First-principles data

Within PBEsol, the (10-10) surface of hexagonal diamond Si in P63/mmc (13.3 Å film, hydrogen-capped) (remark: doubtful: it includes the strain energy of another functional's geometry) is found to have an E_surf with the bulk solid and H₂ molecules as reference states of 0.178 J m⁻².

An atomically thin sheet of TiSSe in R3m, No. 160 (thickness 1 layer) was studied in PW91, where its valence band maximum below the vacuum level equals 6.22 eV.

Within PET-OMat-S (machine-learned potential), Zr₆GaTe₂ in P6̄2m, No. 189 is found to have a G_VRH of 46.65 GPa, a VRH-averaged elastic modulus E of 122.3 GPa, an elastic constant C11 of 171.5 GPa, an elastic constant C12 of 85.21 GPa, an elastic constant C13 of 77.34 GPa and an elastic constant C33 of 150.9 GPa.

Within PBEsol, MgZnO₂ in R3m, No. 160 is found to have a lattice parameter along the a axis of 3.234 angstrom, a c-axis lattice parameter of 15.71 angstrom, a D_calc of 4.260 g/cm3, an average nearest-neighbor distance of 1.969 angstrom and a closest atom–atom distance of 1.965 angstrom.

Within PBEsol, a neutral S vacancy defect in nickel sulphide (NiS) in P4₂/mmc, No. 131 (32-atom simulation cell, S-rich chemical potentials) (remark: doubtful: it includes the strain energy of another functional's geometry) is found to have a defect formation energy of 3.64 eV.

Within PBEsol, the (010) surface of GeSi₅ in Imm2, No. 44 (17.4 Å thick hydrogen-passivated film) is found to have an electron affinity χ of 3.81 eV.

Within rev-vdW-DF2, a neutral Hf vacancy defect in HfPtS₄ in C2/m, No. 12 (36-atom host supercell, chemical potentials taken from the elemental phases) (remark: doubtful: it includes the strain energy of another functional's geometry) is found to have a defect formation energy of 7.43 eV.

The (001) surface of rutile hafnium(IV) oxide in P4₂/mnm, No. 136 (6.4 Å thick film) was studied in PBEsol, where its electron affinity χ equals 2.32 eV. When HfO2 (phase not stated) is measured, the electron affinity is 2.5 eV.

An atomically thin sheet of InGaS₂ in P3̄m1, No. 164 (2L) was studied in r²SCAN+rVV10, where its average electron effective mass equals 0.22 m0.

Within PBEsol, the (110) surface of FeCoB in Fmmm, No. 69 (7.1 Å thick film) is found to have a WF of 4.57 eV.

Within r2SCAN, tetragonal lead(II) titanate is found to have a calculated largest eigenvalue gap in the neighborhood of the Fermi level of 2.051 eV and a calculated HOMO-LUMO gap of 2.051 eV.

Within PBE+D3, a substitutional Se impurity at the S site (next to 3 Cd and 3 Zn) in MgCdZnS₃ in P3m1, No. 156 (site fraction 1/12) (remark: doubtful: it includes the strain energy of another functional's geometry) is found to have a substitutional energy of 0.34 eV.

An atomically thin sheet of tantalum(IV) telluride (TaTe₂) in P6₃mc, No. 186 (2L) was studied in PBE+D3(BJ), where its average nearest-neighbor distance equals 2.789 angstrom, its thickness between the outermost atoms equals 10.32 angstrom and its avg. interlayer spacing equals 6.624 angstrom.

Within PBE, the (101̄0) surface of sudburyite (palladium monoantimonide) (7.0 Å thick film) is found to have an electronic density of states near the Fermi level (within about 0.2 eV) of 0.918 states/eV per atom.

Within PBE, Ga₄AlP₄N in Cm, No. 8 is found to have a mean atomic volume of 18.8 Å³ per atom.

A sheet of Ti2Cl3Br3 in Cm (1 layer) was studied in PBE+D3(BJ), where its average nearest-neighbor distance equals 2.448 angstrom, its thickness between the outermost atoms equals 3.083 angstrom, its lattice parameter along the a axis equals 6.081 angstrom and its unit-cell parameter b equals 10.69 angstrom.

An atomically thin sheet of ZnPS₃ in C2/m, No. 12 (3L) was studied in r²SCAN+D3(BJ), where its electron affinity χ equals 3.64 eV.

Within optB88-vdW, Ta₂NbC₃ in P3̄m1, No. 164 is found to have an electronic density of states near the Fermi level (within about 0.4 eV) of 0.326 states/eV per atom.

Within LAK, a substitutional Ta impurity at the Nb site in δ′-niobium(III) nitride in P6₃/mmc, No. 194 (site fraction 1/18) is found to have an electronic density of states near the Fermi level (within about 0.4 eV) of 0.168 states/eV per atom.

Sb₃GaSeS₃Te₂ in Cm, No. 8 was studied in PBEsol+D3(BJ), where its hole effective mass mh* harmonically averaged over directions equals 0.493 m0.

An atomically thin sheet of SrH₄O₃ in Pmc2₁, No. 26 (2L) was studied in PBE+D3(BJ), where its valence band maximum below the vacuum level equals 6.28 eV.

A neutral Zr vacancy (site 2 of 4) in Hf4Zr4C3N5 in P1 (32-atom cell) was studied in PBEsol, where its average outward relaxation of the first-neighbor shell around the defect equals 0.098 angstrom and its largest atomic shift in the host crystal equals 0.125 angstrom.

An atomically thin sheet of tetragonal plumbous oxide (thickness 1 layer) was studied in LDA, where its heat of formation equals -1.16 eV/atom.

Within PBEsol, BaNCSCl in P2₁/m, No. 11 is found to have a heat of formation of -1.13 eV/atom.

An atomically thin sheet of α-platinic oxide in P3̄m1, No. 164 (4L) was studied in LDA, where its hole effective mass mh* harmonically averaged over directions equals 1.950 m0.

Within revPBE, the (0001) surface of hcp copper in P6₃/mmc, No. 194 (4.1 Å thick film) is found to have a surface energy σ of 1.13 J m⁻². Experimentally, Cu (Fm-3m) has a mean surface energy of 1.7 J/m² (solid-vapor).

The (110) surface of CuAu-type MgIn (11.6 Å thick film) was studied in PW91, where its electronic density of states near the Fermi level (within about 0.2 eV) equals 0.493 states/eV per atom.

Within PBE, the (010) surface of HfSiO4 in Cmmm (9.8 Å film) is found to have a valence band maximum below the vacuum level of 7.04 eV.

A neutral S vacancy defect in a sheet of tantalum disulphide (TaS₂) (in-plane strain εxx = εyy = +4%, 36 atoms per cell) was studied in WC, where its maximum local spin moment equals 0.003 Bohr magnetons.

Within r²SCAN+rVV10, LiSc in P4/mmm, No. 123 is found to have an electronic density of states near the Fermi level (within about 0.2 eV) of 1.011 states/eV per atom and an average vF of 3.214 10⁵ m/s.

A substitutional Co impurity at the Mn site in MnPd₂ in Pnma, No. 62 (site fraction 1/8) was studied in WC, where its electronic density of states near the Fermi level (within about 0.4 eV) equals 0.673 states/eV per atom, its spin polarisation in the vicinity of the Fermi level equals 25.30 %, its net spin magnetic moment per cell equals 2.252 Bohr magnetons and its maximum local spin moment equals 3.984 Bohr magnetons.

Within r²SCAN+SOC, Al₄HfZrC₅ in R3m, No. 160 (remark: doubtful: it includes the strain energy of another functional's geometry) is found to have a ΔE_mix vs. R3̄m Al₄Zr₂C₅ and R3̄m Al₄Hf₂C₅ of 0.418 meV/atom.